Calculated properties

crystal	space group	method	remark	formation energy [eV per atom]
WZrSe4	Pmn21	rev-vdW-DF2	-	-0.77
InBiAu	F-43m	RPBE	-	-0.08
PtTiS4	P3m1	PBE+D3(BJ)	-	-0.91
PtTiS2Se2	P3m1	DFT (LDA)	doubtful: it includes the strain energy of another functional's geometry	-0.86
InNaO	P-42m	DFT-r2SCAN	-	-0.80
Mo4Nb	R-3m	PET-OMAD-S (machine-learned potential)	-	0.35
CSn2N4	Pm	PET-MAD-S 1.6 (machine-learned potential)	-	0.67
Fe2Cr2C	P4/mmm	rev-vdW-DF2	doubtful: it includes the strain energy of another functional's geometry	0.12
AgInO	P-42m	SevenNet-l3i5 (machine-learned potential)	-	-0.26
Ga3In2P5	R3m	DFT-PBEsol	-	-0.29
Fe2KRb2O4	Cmcm	PBE+U	-	-1.57
CSi2	Cm	DFT-PBE	doubtful: it includes the strain energy of another functional's geometry	0.25
Ti2Zr3Pb5O15	R3m	MACE-MPA-0 (machine-learned potential)	-	-2.53
AlGaN2	R-3m	rev-vdW-DF2	-	-0.77
H2TaNbO6	R-3	MACE-MPA-0 (machine-learned potential)	-	-2.09
InSb3STe2Se3	Cm	PBE+D3(BJ)	-	-0.21